DFT results

r2SCAN+rVV10 gives a surface In atom (bonded to 3 As, and to Br of the adsorbate; 0.3 Å below the adsorbate-free surface's top heavy atom) beside reacted HBr (split into Br (on In) and H (on As)) on bare In0.5Ga0.5As (110) substrate (coverage 0.69 per nm²) (remark: the alloy is an ordered stand-in; other products may be lower) a shortest In–As bond of 2.63 Å, a longest In–As bond length of 2.66 Å and a distance from surface In to the bonded Br atom of the adsorbate of 2.56 Å.